DFT results

gas-phase reaction SiH3Me + HF → SiH3F + CH4
functional: CCSD(T)//PBE0-D3(BJ)
remark: not checked against measurements; the barrier from the reactants' complex may be much higher
ΔH^‡ at 298 K for one step, referenced to isolated reactants: 158.2 kJ/mol